6-atom silver cluster on the (111) surface of silicon, each top Si atom capped by one H, lowest-energy structure found, unreacted with the surface by r2SCAN+rVV10 (remark: this method missed its lab check; a larger cell may hold a lower, longer shape; rests on an intact structure that is metastable against reacting with the surface) => binding energy per atom relative to isolated adatoms (positive = bound) 1.21 eV, E_(N−1) + E<sub>1</sub> − E<sub>N</sub> (adsorbed clusters and isolated adatom) 2.00 eV, energy per atom relative to the bulk metal 1.33 eV, E<sub>b</sub>/n relative to isolated gas-phase atoms (positive = bound) 1.84 eV, splitting energy into 4-atom + 2-atom adsorbed clusters 2.11 eV, splitting energy into 3-atom + 3-atom adsorbed clusters 2.34 eV